Calculated properties

Hf3VO8 in C2/m, neutral H_i, 36-atom cell | TASK | net spin moment of the cell 4 μB | largest spin moment on one atom 1.858 μB
PbCd5S3Se3 in Cm, neutral Li_i, 36-atom cell | DFT-PBEsol (remark: doubtful) | net spin moment of the cell 0.237 μB | largest spin moment on one atom 0.028 μB
GaAl6P4As3 in R3m, neutral V_Al (site 3 of 6), 42-atom cell | DFT (LDA) (remark: doubtful: the moment doesn't fit the electron count, so bands are partly filled on this k-mesh) | net spin moment of the cell 1.126 μB | largest spin moment on one atom 0.102 μB
2H-tungsten ditelluride, Sc_W, 1 in 8 | DD-RSH-CAM (remark: doubtful) | net spin moment of the cell 1 μB | largest spin moment on one atom 0.249 μB
gamma-trititanium pentoxide, Cr_Ti (site 2 of 2), 1 in 12 | HISS | net spin moment of the cell 0.000 μB | largest spin moment on one atom 2.595 μB
MgMoN2 in P63/mmc, Cr substituting for Mg, 1 in 8 | AM05 | net spin moment of the cell 4 μB | largest spin moment on one atom 2.736 μB
Cs2LiPO4 in Cmc21, Mg_Li, 1 in 4 | AM05 | net spin moment of the cell 1 μB | largest spin moment on one atom 0.312 μB
fergusonite lutetium niobate in C2/c, Ge_Nb, 1 in 4 | DFT (LDA) | net spin moment of the cell 0.958 μB | largest spin moment on one atom 0.143 μB
TaNb2MoS8 in P-6m2, Sb_Ta, 1 in 4 | MS-PBEl (remark: doubtful) | net spin moment of the cell 6.745 μB
Ca2NiN2 in I4/mmm, O_N, 1 in 12 | DFT (r2SCAN) | net spin moment of the cell 1 μB | largest spin moment on one atom 1.124 μB
HgIn2S4 in I41/amd, neutral S interstitial, 28-atom cell | r2SCAN+D3(BJ)-ATM | net spin moment of the cell 0.000 μB | largest spin moment on one atom 0.000 μB
Cd8Se3Te5 in Cm, Mn substituting for Cd (site 5 of 5), 1 in 16 | DFT-PBEsol | net spin moment of the cell 5 μB | largest spin moment on one atom 4.178 μB